Calculated properties

r²SCAN gives orthorhombic cesium lead tribromide in Pnma (+0.8% [001] uniaxial strain) (remark: without LO-TO splitting) a highest phonon wavenumber at q = 0 (without LO–TO splitting) of 147 cm-1. LDA gives trigonal K3HF2 in P-3m1 (remark: without LO-TO splitting) a highest phonon wavenumber at q = 0 (without LO–TO splitting) of 797 cm-1.